{"formula": "unfunctionalized RuAl(110)", "case": "ordered monolayer of the carboxylic acid C13H23F3O2 (R-COOH → RCOO* + ½ H2, R = 12,12,12-trifluorododecyl)", "xc": "r²SCAN+rVV10 on rev-vdW-DF2 geometries", "remark": "this kind of calculation missed its lab check; r2SCAN+rVV10's magnetism here may be an artefact", "packing density with the lowest energy per molecule (out of 3.19 and 3.99) [molecules/nm²]": 3.99}
{"formula": "hydroxylated monoclinic ZrO2(-111), with 4.5 bridging OH per nm²", "case": "ordered monolayer of the silanetriol C6H8O3Si (O-H* + R-Si(OH)3 → O-Si(OH)2R* + H2O, R = phenyl)", "xc": "optB88-vdW on rev-vdW-DF2 geometries", "remark": "this kind of calculation missed its lab check; the silanes aren't cross-linked; at one density or more, includes a rearrangement of the surface; at one density or more, protons moved, so the layer isn't quite the equation's product", "packing density with the lowest energy per molecule (out of 2.25 and 4.51) [molecules/nm²]": 2.25}
{"formula": "bare NiAl(110)", "case": "ordered monolayer of the alkyne C8H6 (R-C≡CH → RCC* + ½ H2, R = phenyl)", "xc": "BEEF-vdW on rev-vdW-DF2 geometries", "remark": "this kind of calculation missed its lab check", "packing density with the lowest energy per molecule (out of 3.46 and 4.33) [molecules/nm²]": 3.46}
{"formula": "bare tetragonal SrTiO3(001), SrO-ended", "case": "ordered monolayer of the carboxylic acid C11H5F17O2 (R-COOH → RCOO* + H*, R = 1H,1H,2H,2H-perfluorodecyl, H* on a surface anion)", "xc": "optB88-vdW on rev-vdW-DF2 geometries", "remark": "this kind of calculation missed its lab check", "packing density with the lowest energy per molecule (out of 1.65, 2.2 and 3.3) [molecules/nm²]": 1.65}